DFT results

r2SCAN+rVV10 run on La2Sr4Sb3O2 [I4/mmm] finished: ε″ (interband, 0.5 eV) = 3.6, ε″ (interband, 0.75 eV) = 1.5, ε″ (interband, 1 eV) = 0.45, ε″ (interband, 1.25 eV) = 1.1, ε″ (interband, 1.5 eV) = 1.2, ε″ (interband, 2 eV) = 3.0
r2SCAN run on Mg3Ru2Ga3 [P-62m] finished: ε″ (interband, 0.5 eV) = 60, ε″ (interband, 0.75 eV) = 44, ε″ (interband, 1 eV) = 40, ε″ (interband, 1.25 eV) = 25, ε″ (interband, 1.5 eV) = 22, ε″ (interband, 2 eV) = 16
r2SCAN run on Sc2YSe4 [P2/m] finished: ε″ (interband, 3 eV) = 6.3, ε″ (interband, 5 eV) = 9.0
r2SCAN run on Ba2SrPt9 [R-3m] finished: ε″ (interband, 3 eV) = 12, ε″ (interband, 5 eV) = 6.0